Computed values

film of cubic CoSi(100) on cubic In2O3(100) / r2SCAN+rVV10 / interfacial dipole shift -0.51 eV
film of NaCl-type TbTe(100) on cubic Ag2O(100) / r2SCAN+rVV10 / interfacial dipole shift -1.77 eV
monolayer PbFI stacked on monolayer WTe2 / r2SCAN+rVV10 / dipole-induced potential step at the interface -0.049 eV
film of cubic MgAg(110) on monoclinic SrAl4O7(001) / r2SCAN+rVV10 / interfacial dipole shift -0.36 eV
film of cubic PbSe(110) on orthorhombic LaYO3(001) / r2SCAN+rVV10 / interfacial dipole shift 0.42 eV
film of orthorhombic FeSe2(101) on cubic Ge(110) / r2SCAN+rVV10 / interfacial dipole shift 0.03 eV
film of cubic SiGe(110) on rhombohedral BiI3(01-12) / r2SCAN+rVV10 / interfacial dipole shift -0.13 eV
film of tetragonal BaSrTi2O6(100) [perovskite (110)] on C-type Gd2O3(110) / r2SCAN+rVV10 / interfacial dipole shift 1.32 eV
film of tetragonal NbAs(001) on cubic BAs(110) / r2SCAN+rVV10 / interfacial dipole shift -0.69 eV
film of orthorhombic PdSe2(001) on cubic Ge(100) / r2SCAN+rVV10 / interfacial dipole shift -0.06 eV
film of NaCl-type PaN(100) on cubic MgAl2O4(100) / r2SCAN+rVV10 / interfacial dipole shift -1.64 eV
film of B2 NdZn(100) on cubic MgAl2O4(100) / r2SCAN+rVV10 / interfacial dipole shift -1.02 eV
film of hexagonal K3Sb(0001) on cubic BAs(111)B / r2SCAN+rVV10 / interfacial dipole shift -3.36 eV
film of tetragonal TiSb2(101) on skutterudite CoSb3(110) / r2SCAN+rVV10 / interfacial dipole shift -0.03 eV
film of bcc Cr(110) on half-Heusler NbFeSb(110) / r2SCAN+rVV10 / interfacial dipole shift 0.78 eV
P-4m2 AlInAs2(001) [zincblende (100)] on I-42d MgGeAs2(001) / r2SCAN+rVV10 / potential step due to the interface dipole 0.34 eV